First-principles data

cristobalite-like GeSe2 [I-42d], As on Se's site, with the pure elements as reservoirs by HSE06 hybrid DFT (remark: not checked against measurements) → energy of defect formation with the Fermi level at the gap centre 1.34 eV, favored charge state for the Fermi level at the gap center 0.00 e, E_f(q = +1, EF = E_VBM) 0.89 eV, E_f(q = 0, EF = E_VBM) 1.34 eV, E_f(q = -1, EF = E_VBM) 2.71 eV
ZB InP, Sn_In, with the pure elements as reservoirs by r2SCAN+rVV10 with HSE06 band edges (remark: not checked against measurements) → energy of defect formation with the Fermi level at the gap centre 0.50 eV, favored charge state for the Fermi level at the gap center 1 e